DFT results

r2SCAN gives Zr2PbC (space group P63/mmc, hexagonal) a computed electronic band gap of 0.0 eV.
r2SCAN+rVV10 predicts that the Pt(001)/corundum-structured Al2O3(01−12) interface has an interface spacing of 2.05 Å.
r2SCAN+rVV10 with HSE06 band edges gives the hexagonal Co(10-10)/LaBO3(100) contact (remark: this method failed a lab check: a barrier's change between two metals on one substrate) a Φ_Bn of 3.09 eV and a Φ_Bp of 3.64 eV.
r2SCAN+rVV10 predicts that HoNiSb(110) covered by V(110) has a minimum atom–atom distance between film and substrate of 2.35 Å and a potential step due to the interface dipole of 1.40 eV.